Task: estimate the r²SCAN result for a Fe atom occupying a C lattice site in Al1 C1 Ta2 (P63/mmc).
Answer: Fe site moment, m(Fe) 0 μ_B, relaxation volume 14.6 Å^3 and nearest Fe–Ta separation 2.27 angstrom

Task: estimate the rev-vdW-DF2 result for the band of the rock of CH2 bonded to C and Ru (mixed with the rock of CH3 bonded to C; C-C stretch of CH3 bonded to C; the higher in wavenumber of 2 such; one mode per cell) at the reacting site after the step Ru(dmbd)(CO)3 → Ru(dmbd)(CO)2* + CO* (dmbd = 2,3-dimethylbutadiene) on pristine Mo(110) (A_cell = 1.1 nm²) (remark: such values missed their lab check in r2SCAN+rVV10; the product may have lower forms).
Answer: harmonic frequency 1169 cm-1

Q: What does r²SCAN give for a Fe atom occupying a C lattice site in C1 Zr1 (Fm-3m) (element-rich limits at μi = μi(pure element) or where a vacancy formation energy reaches zero, other compounds neglected) (remark: not checked against measurements)?
A: The solution energy of Fe under Zr-rich conditions, relative to bulk Fe is 4.21 eV and the solution energy of Fe under C-rich conditions, relative to bulk Fe is 5.35 eV.

Task: estimate the HSE result for V_O defect in the interface region of SiO2 on Si(001) (a-SiO2 side, 3.1 Å from interface 2, site with 2 Si nearest neighbors) (remark: one site in one model; one charge is only metastable; its rebonding leaves an atom further out short of a bond; the defect moves or rebonds away from this site; not converged with the cell's size; this method missed its lab check).
Answer: Et − Ev (+2/0), Si -0.84 eV, EC − Et (+2/0, Si) 1.97 eV, (+2/0) charge transition level above the VBM of amorphous SiO2 2.96 eV and energy from the +2/0 transition level up to the amorphous SiO2 CBM 4.51 eV